DFT results

Si diffusion along the Σ3 (110) twist grain boundary in bcc Mo by r2SCAN meta-GGA (remark: this method missed its lab check) → segregation energy, E_seg, with respect to the most stable bulk site in Mo (negative for attraction) -0.13 eV